First-principles data

Compound  System  Functional  Remark  Adsorbate formation energy averaged over the layer, 0.7 nm⁻², with chemical potentials set by NH3(g) and H2(g) [eV]
NH2 adlayer on Si-terminated C54-TiSi2(111)  cell cross-section 1.36 nm^2  optB88-vdW//rev-vdW-DF2  not checked against measurements  -0.77